| Formula | Symmetry | System | Method | Remark | Result |
|---|---|---|---|---|---|
| rhombohedral F6MnPt | R-3, #148 | (10-10)-oriented surface, 6.0 Å film | PBEsol | not the ground state | surface energy 0.30 J/m2 |
| Hf2MnRh | P4/mmm | (110) surface, 6.7 Å film | HSE06 | doubtful | work function 4.07 eV |
| orthorhombic CaO3V | - | (100)-oriented surface, 10.6 Å film | r2SCAN | - | surface energy 0.94 J/m2 |
| cubic PtV15 | Pm-3m, #221 | neutral vanadium vacancy (site 1 of 4), 32-atom cell | r2SCAN+SOC | - | density of states within about 0.4 eV of the Fermi level 1.191 states/eV per atom |